First-principles data

crystal  symmetry  case  theory  formation energy [eV/atom]  measured
CdMn2O3  Imm2  -  r2SCAN+U  -1.7  -
Fe3O2(BO3)  P2/m  -  r2SCAN  -1.8  -
PdS  P4/mmm  -  r2SCAN+rVV10  -0.1  PdS (P42/m): formation enthalpy = -0.389 eV/atom
BaCuS2  Cmce  -  r2SCAN  -1.3  -
NbSiV2  Ama2  -  r2SCAN  -0.4  -
Tl3(SeO4)F  P-43m  -  HSE06  -1.0  -
RbBaMoSCl4  C2/m  -  r2SCAN+U+rVV10  -1.9  -
LiO4RbW  Cc  -  r2SCAN  -2.4  -
KPbPt  P2_13  -  r2SCAN  -0.3  -
AlAu2Be  P2_1  -  PBE  -0.2  -
BaGe2Zn2  I4/mmm  -  PBE  -0.4  -
AlNiO2  P6_3/mmc  no spin  r2SCAN  -2.2  -
Ca2LiN3  P6_3/mmc  -  PBE  -0.6  -
B7Co4Ta7Te2  Cm  -  r2SCAN+rVV10  -0.6  -
Ag2F8KZr  P-1  -  r2SCAN  -2.7  -
NbV2O6  Pmn21  -  PBE+U  -2.7  -